CaNi(AsO₄)(OH) [P2₁2₁2₁], temperature: 600 K / r2SCAN+U / κ_L: 2.1 W/(m K) / isotopically pure lattice thermal conductivity: 2.1 W/(m K) / phonon thermal conductivity κ_ph in grains of size 100 nm: 1.9 W/(m K) / phonon thermal diffusivity D_ph: 0.64 mm²/s / volumetric heat capacity at constant volume: 3.30 MJ/(m³ K) / heat-capacity-weighted anharmonic phonon linewidth as a percentage of frequency: 6.1
Sm-Au-Al compound SmAuAl [Pnma] / r2SCAN meta-GGA / (1/ρ)(dρ/dT) at 300 K: 0.35 % per K / electrical resistivity at 77 K: 11 micro-ohm cm / electrical resistivity ρ at 300 K of a 8 nm wire oriented along the most favourable of the three axes: 49 micro-ohm cm / electronic mean free path λ at T = 300 K weighted by contribution to the current: 3.8 nm / transport relaxation time τ_tr (Drude model, 300 K): 7.5 fs / electronic part of the thermal conductivity at 300 K derived from the electrical resistivity via the W–F law: 13 W/(m K)